Simulation summary

| formula | space group | system | theory | result |
|---|---|---|---|---|
| Sc2Ni9Ga | P4/mmm | +2.4% biaxial strain in the (001) plane | LDA | magnetic moment 0.00 μB/atom |
| C6H4F8N2O6 | P-1 | -0.8% biaxial strain in the (100) plane | vdW-DF-C09 | calculated band gap 4.21 eV |
| WGe2 | Pnma, no. 62 | - | r²SCAN | mean atomic volume 15.7 Å^3/atom |
| Hg2ZnMgSeTe3 | Pmm2, no. 25 | - | HSE | a-axis lattice constant 4.473 Å; unit-cell edge length b 8.950 Å; unit-cell edge length c 6.305 Å; volumetric mass density 6.268 g/cc; average nearest-neighbor distance 2.656 Å |
| Au2Cs3Cl3IBr | I-4m2, no. 119 | - | HSE | ΔEf -1.21 eV atom⁻¹ |
| Pt2S3 | R-3m, no. 166 | pressure: 4.5 GPa | vdW-DF | DOS within ~0.2 eV of EF 0.239 states/eV per atom |
| HfZrTi2Si8 | Pm | -0.8% biaxial strain in the (100) plane | GGA-PBEsol | mean atomic volume 14.9 Å^3/atom |
| CSe2 | P42/mnm, no. 136 | pressure: 3 GPa | HSE06+D3 | lowest zone-center optical phonon frequency (negative if imaginary) 46.61 cm^-1 |